Computed values

compound	system	theory	remark	result
Si on Ga's site with added H near the interface of Al2O3 on GaN(0001)	0.9 Å into the GaN from interface 1, the Ga face, (0001), of GaN against Al2O3	HISS	one site in one model; the passivant doesn't stay bonded at the defect; the same calculation in HSE06 missed its lab check	+2/0 CTL relative to the GaN VBM 3.05 eV
•N≡Ga3 dangling bond with an added F, near the interface of Si3N4 on polar-face GaN	1.1 Å into the GaN from interface 2, the N face, (000-1), of GaN against Si3N4	TASK	one site in one model; a lower structure may be missing; the passivant doesn't stay bonded at the defect; the defect moves or rebonds away from this site; a nearby site is lower; a lower state of another sort isn't counted; its depth differs with its charge; the same calculation in HSE06 missed its lab check	0/-1 CTL relative to the GaN VBM 0.09 eV
interstitial H near the interface of SiO2 with GaN of either polarity	1.8 Å into the amorphous SiO2 from interface 1, the Ga face, (0001), of GaN against SiO2, bonded to 1 O at charge +1, bonded to 1 Si at charge -1	r2SCAN	one site in one model; includes a wider rearrangement of the stack; its depth differs with its charge; the same calculation in HSE06 missed its lab check	+1/-1 CTL relative to the GaN VBM 1.89 eV